{"compound": "bare Ge(100), with buckled dimers (p(2×2))", "system": "C atom (bonded to O and Co; one of 5 alike) of intact adsorbed dicobalt hexacarbonyl tert-butylacetylene, coverage 0.78 per nm²", "method": "HSE06 ΔSCF on r2SCAN+rVV10 geometries", "remark": "not checked against measurements; partly dissociated, with a bond stretched by over 18%; less sure, as electrons probably drifted into a level that the hole pulls down", "core-level C 1s binding-energy shift (relative to C bonded to O and Co in gaseous CCTBA, a mean over 6 such atoms) [eV]": -1.12}